Computed values

compound; symmetry; system; functional; result; expt.
dwornikite (H2NiSO5); -; S_Ni[0] defect, 36-atom simulation cell; PBE; "total spin moment per cell 6 Bohr magnetons; largest atomic spin magnetic moment 1.637 Bohr magnetons"; -
orthorhombic TiRuO4; No. 65; -; r²SCAN; "lattice parameter along the a axis 6.495 angstrom; b lattice parameter 6.600 angstrom; unit-cell parameter c 2.962 angstrom; theoretical density 5.570 g/cc; mean NN distance 1.962 angstrom; minimum nearest-neighbour distance 1.945 angstrom"; -
CuAu-type NiPt (101) surface; -; 4.3 Å thick film; PBE; magnetic moment per atom 0.59 μB/atom; -
trigonal copper iodide; No. 156; atomically thin sheet, N = 2 layers; HSE06; ionization potential 5.57 eV; CuI (F-43m): ionisation energy = 6 eV (photoemission threshold)